DFT results

At the PET-OMAD-S (machine-learned potential) level, CaZr$_{2}$Ir$_{2}$ (I4/mmm) (+3% biaxial strain in the (001) plane, other dimensions held) shows an energy relative to the unstrained cell of 30.27 meV/atom and a mean in-plane stress, positive in tension of 7.055 GPa.
According to CHGNet 0.3.0 (machine-learned potential), Ba2AuIn3 (Cm) (-3% biaxial strain in the (001) plane) has an energy relative to the unstrained cell of 3.501 meV/atom and a mean in-plane stress, positive in tension of -0.574 GPa.